First-principles data

When the (001) surface of tetragonal Ru4TaSc3 (I4/mmm, tetragonal) is calculated with r²SCAN, the WF is 2.76 eV. When the (130) surface of orthorhombic CoTi3N (Cmcm, orthorhombic) is calculated with r²SCAN, the WF is 4.01 eV.